## O vacancy near the interface of monoclinic HfO2(001) on amorphous SiO2, 5.9 Å from interface 1 in m-HfO2
r2SCAN meta-GGA results
remark: one site in one model; the same calculation in HSE06 missed its lab check
transition level above valence band of monoclinic HfO2 (+2/+1): 2.80 eV
transition level above valence band of monoclinic HfO2 (+1/0): 3.33 eV
transition level above valence band of monoclinic HfO2 (0/-1): 4.57 eV